{"compound": "lithium ruthenate (Li₂RuO₃)", "space_group": "C2/m, No. 12", "method": "MACE-MPA-0 (machine-learned potential)", "remark": "doubtful: it relaxed to a cell whose proportions differ from the given one's by over 8%", "energy relative to the Immm order [meV/atom]": -18.30}